Computed values

crystal & space group & system & method & frequency of the lowest Γ-point optical mode (negative values denote imaginary frequencies) [cm⁻¹] & average high-frequency dielectric constant & long-wavelength refractive index n∞ averaged over polarisation directions \\
\hline
AlInCdSe₃Te & P1, No. 1 & +1.2% uniaxial strain along [100] & DFT (r2SCAN) & 55.25 & 6.517 & 2.553 \\